hafnium nitride (HfN) (space group #225), dissolved Co, chemical-potential range limited by precipitation of the pure elements or by vacancies forming spontaneously, without other compounds as competing phases
functional: PBEsol on r²SCAN geometries
remark: not checked against measurements
equilibrium activation energy of diffusion as an interstitial, from its most stable site (Hf-rich): 4.83 eV
equilibrium activation energy of diffusion as an interstitial, from its most stable site (N-rich): 5.14 eV

tantalum disilicide (TaSi2) (space group #180), dissolved Mn, chemical-potential range limited by precipitation of the pure elements or by vacancies forming spontaneously, without other compounds as competing phases
functional: PBEsol on r²SCAN geometries
remark: not checked against measurements
equilibrium activation energy of diffusion as an interstitial, from its most stable site (Ta-rich): 3.72 eV
equilibrium activation energy of diffusion as an interstitial, from its most stable site (Si-rich): 4.74 eV

WSi2 (space group I4/mmm), dissolved Cu, rich limits set by the pure elements or spontaneous vacancies, ignoring other compounds
functional: DFT-r2SCAN
remark: not checked against measurements; may not be converged with the cell's size; this route is in doubt
equilibrium activation energy of diffusion as an interstitial, from its most stable site (W-rich): 5.99 eV
equilibrium activation energy of diffusion as an interstitial, from its most stable site (Si-rich): 5.52 eV

dititanium nitride (Ti2N) (space group #136), dissolved Pt, chemical-potential range limited by precipitation of the pure elements or by vacancies forming spontaneously, without other compounds as competing phases
functional: optB86b-vdW on r²SCAN geometries
remark: not checked against measurements
equilibrium activation energy of diffusion as an interstitial, from its most stable site (Ti-rich): 1.71 eV
equilibrium activation energy of diffusion as an interstitial, from its most stable site (N-rich): 3.45 eV

molybdenum disilicide (MoSi2) (space group #139), dissolved Sn, chemical-potential range limited by precipitation of the pure elements or by vacancies forming spontaneously, without other compounds as competing phases
functional: DFT-r2SCAN
remark: not checked against measurements; may not be converged with the cell's size; a lower, disordered structure isn't counted; this route is in doubt
equilibrium activation energy of diffusion as an interstitial, from its most stable site (Mo-rich): 8.56 eV
equilibrium activation energy of diffusion as an interstitial, from its most stable site (Si-rich): 7.86 eV

Ti5Si3 (space group P63/mcm), dissolved Ag, rich limits set by the pure elements or spontaneous vacancies, ignoring other compounds
functional: DFT-r2SCAN
remark: not checked against measurements
equilibrium activation energy of diffusion as an interstitial, from its most stable site (Ti-rich): 1.91 eV
equilibrium activation energy of diffusion as an interstitial, from its most stable site (Si-rich): 2.01 eV

zirconium nitride (ZrN) (space group #225), dissolved Ta, chemical-potential range limited by precipitation of the pure elements or by vacancies forming spontaneously, without other compounds as competing phases
functional: optB86b-vdW on r²SCAN geometries
remark: not checked against measurements
equilibrium activation energy of diffusion as an interstitial, from its most stable site (Zr-rich): 10.42 eV
equilibrium activation energy of diffusion as an interstitial, from its most stable site (N-rich): 13.24 eV

TiN (space group Fm-3m), dissolved W, rich limits set by the pure elements or spontaneous vacancies, ignoring other compounds
functional: RPBE on r²SCAN geometries
remark: not checked against measurements
equilibrium activation energy of diffusion as an interstitial, from its most stable site (Ti-rich): 9.69 eV
equilibrium activation energy of diffusion as an interstitial, from its most stable site (N-rich): 11.46 eV

cobalt disilicide (CoSi2) (space group #225), dissolved Au, chemical-potential range limited by precipitation of the pure elements or by vacancies forming spontaneously, without other compounds as competing phases
functional: RPBE on r²SCAN geometries
remark: not checked against measurements; a lower, disordered structure isn't counted; this route is in doubt
equilibrium activation energy of diffusion as an interstitial, from its most stable site (Co-rich): 2.81 eV
equilibrium activation energy of diffusion as an interstitial, from its most stable site (Si-rich): 3.63 eV

Mo2C (space group Pbcn), dissolved Cu, rich limits set by the pure elements or spontaneous vacancies, ignoring other compounds
functional: RPBE on r²SCAN geometries
remark: not checked against measurements
equilibrium activation energy of diffusion as an interstitial, from its most stable site (Mo-rich): 3.75 eV
equilibrium activation energy of diffusion as an interstitial, from its most stable site (C-rich): 4.02 eV

nickel monosilicide (NiSi) (space group #62), dissolved Mg, chemical-potential range limited by precipitation of the pure elements or by vacancies forming spontaneously, without other compounds as competing phases
functional: DFT-r2SCAN
remark: not checked against measurements
equilibrium activation energy of diffusion as an interstitial, from its most stable site (Ni-rich): 5.11 eV
equilibrium activation energy of diffusion as an interstitial, from its most stable site (Si-rich): 4.16 eV

titanium (Ti) (space group #194), dissolved Si
functional: RPBE on r²SCAN geometries
remark: the same calculation in r2SCAN missed its lab check
equilibrium activation energy of diffusion as an interstitial, from its most stable site: 2.51 eV

molybdenum mononitride (MoN) (space group #62), dissolved W, chemical-potential range limited by precipitation of the pure elements or by vacancies forming spontaneously, without other compounds as competing phases
functional: PBEsol on r²SCAN geometries
remark: not checked against measurements; the perfect host can distort, which makes this less sure; this route is in doubt
equilibrium activation energy of diffusion as an interstitial, from its most stable site (Mo-rich): 11.04 eV
equilibrium activation energy of diffusion as an interstitial, from its most stable site (N-rich): 12.11 eV

TaC (space group Fm-3m), dissolved Ge, rich limits set by the pure elements or spontaneous vacancies, ignoring other compounds
functional: DFT-r2SCAN
remark: not checked against measurements
equilibrium activation energy of diffusion as an interstitial, from its most stable site (Ta-rich): 8.72 eV
equilibrium activation energy of diffusion as an interstitial, from its most stable site (C-rich): 9.35 eV

Ta (space group Im-3m), dissolved Mn
functional: RPBE on r²SCAN geometries
remark: the same calculation in r2SCAN missed its lab check; this route is in doubt
equilibrium activation energy of diffusion as an interstitial, from its most stable site: 3.11 eV

iridium oxide (IrO2) (space group #136), dissolved W, chemical-potential range limited by precipitation of the pure elements or by vacancies forming spontaneously, without other compounds as competing phases
functional: RPBE on r²SCAN geometries
remark: not checked against measurements
equilibrium activation energy of diffusion as an interstitial, from its most stable site (Ir-rich): 6.80 eV
equilibrium activation energy of diffusion as an interstitial, from its most stable site (O-rich): 8.62 eV